## barium strontium sulfide (Ba5SrS6) (C2/m, #12)
r2SCAN+rVV10 results
valence-band separation Ev1 − Ev2: 0.00 eV

## KAgHfSe2S (P2_1/m, #11)
r2SCAN+rVV10 results
valence-band separation Ev1 − Ev2: 0.14 eV